First-principles data

With PET-OMat-S (machine-learned potential), we obtain for orthorhombic PdZn5(110) surface [Amm2] (7.0 Å thick layer) a surface energy of 0.5 J/m².
Calculations on tetragonal Fe2Ni3Cu(110) surface [P4/mmm] (10.5 Å thick layer) with PET-OMat-S (machine-learned potential) yield a surface energy of 2.3 J/m².
Calculations on tetragonal WRu2Ga(110) surface [P4/mmm] (8.4 Å thick layer) with TM (remark: doubtful: it includes the strain energy of another functional's geometry) yield a surface energy of 2.8 J/m².
Calculations on the (11-20) surface of PtFeO2 [R-3m] (8.3 Å film) with TM (remark: doubtful: it includes the strain energy of another functional's geometry) yield a surface energy of 1.3 J/m².